Calculated properties

formula & symmetry & case & functional & remark & result \\
\hline
ε-FeSi & P2₁3 & - & r²SCAN & - & equilibrium crystal shape (ECS) elongation 1; Wulff shape flatness 1; fraction of the Wulff shape covered by the predominant {hkl} family 41 %; area-weighted mean surface energy from the Wulff construction 2.14 J/m2; E_f of a 5 nm nanoparticle -0.095 eV/atom; sphericity Ψ of the equilibrium particle shape 0.97 \\
brownmillerite In₂Ba₂O₅ & - & (010) surface plane & r2SCAN+rVV10 & - & valence band maximum below the vacuum level 5.45 eV \\
Bi8GeSi7O28 & Cm & - & r2SCANh & - & cell volume per atom 13.9 Å³/atom \\
alacranite (As₈S₉) & P2/c & interstitial H atom (Hᵢ) & the study of a defect (r2SCAN+rVV10, against HSE06's band edges) & - & ΔEf of the defect at midgap under optimal growth conditions for its formation 1.40 eV \\
Mo₂InAgO₈ & C2 & - & HSE06 & - & cell volume per atom 12.5 Å³/atom \\
Sc₂GeTe₄ & C2/m & Pb-for-Sc substitution (Pb_Sc) & a hydrogen-like model (on r2SCAN+rVV10's band mass) & a hydrogen-like estimate & acceptor level position above Ev 0.00 eV; energy separation between the deepest defect level and the nearest band edge 0.00 eV \\
GaZn₃Ti₄ & Pmmm & - & PBEsol & - & cell volume per atom 14.9 Å³/atom \\
Sc5Co4Ag & P4/mmm & - & r2SCAN+rVV10 & - & equilibrium crystal shape (ECS) elongation 1; Wulff shape flatness 1.33; fraction of the Wulff shape covered by the predominant {hkl} family 27 %; area-weighted mean surface energy from the Wulff construction 1.819 J/m2; E_f of a 5 nm nanoparticle -0.062 eV/atom \\
Cd₃Hg₂SeS₄ & I4̄m2 & Tl-for-Hg substitution (Tl_Hg) & the study of a defect (r2SCAN+rVV10, against HSE06's band edges) & - & ΔEf of the defect at midgap under optimal growth conditions for its formation -0.14 eV; E_form (lowest-energy defect site, midgap EF, growth conditions favouring the defect) -0.14 eV \\
RhSc₃O₆ & R3̄ & - & DD-r2SCANH with spin-orbit coupling & - & calculated VBM–CBM gap 4.37 eV \\
Ca2LaTaO6 & Pc & - & r²SCAN & - & calculated VBM–CBM gap 4.56 eV \\
Sc5Zr5Ga6 & Amm2 & - & r²SCAN & - & cell volume per atom 20.4 Å³/atom \\
HgK₂GeTe₄ & I4̄2m & - & r²SCAN & - & enthalpy of formation -0.64 eV/atom \\
Ca₂SeS & P4̄m2 & - & HSE06 & - & calculated minimum direct band gap 4.10 eV \\
In₅PtTb & P4/mmm & - & r2SCAN+rVV10 & 4f levels left out & calculated VBM–CBM gap 0.00 eV \\
Bi₄SiSe₇ & P3̄m1 & - & r2SCAN+rVV10 & - & shear modulus 23 GPa; modulus of elasticity 56 GPa \\
Zn7Fe4Sn(PO4)8 & P1 & - & r2SCAN+U & - & calculated band gap in the presence of spin-orbit coupling 2.94 eV \\
YAl3N4 & Cm & Be on Al's site & the study of a defect (r2SCAN, against HSE06's band edges) & - & dopant formation energy at mid-gap 1.07 eV \\
Co₂N & Pnnm & zinc dissolved at low concentration & r²SCAN & - & Co-site substitutional solution enthalpy of Zn 0.49 eV; Co-site substitutional solution enthalpy of Zn at solute saturation 0.73 eV; change in supercell volume on replacing one cobalt atom with zinc 3.6 Å3 \\
Pt₃Si₄ & C2/m & (203̄) surface plane & r²SCAN & - & E_surf 1.15 J/m2 \\
Dy₂Se₂S & Immm & - & r2SCAN+rVV10 & - & shear modulus 29 GPa; modulus of elasticity 74 GPa \\
AlScO₃ perovskite & - & - & GW (G0W0 from r2SCAN) & - & calculated VBM–CBM gap 7.70 eV \\
W₃Zr₂Si₄ & Pnma & (121) surface plane & r²SCAN & - & E_surf 2.02 J/m2 \\
SnBi₂Te₄ & R3̄m & - & r2SCAN+rVV10 & - & area-weighted mean surface energy from the Wulff construction 0.27 J/m2; fraction of the Wulff shape covered by the predominant {hkl} family 50 %; Wulff shape flatness 2.52; equilibrium crystal shape (ECS) elongation 1; sphericity Ψ of the equilibrium particle shape 0.79; E_f of a 5 nm nanoparticle -0.187 eV/atom \\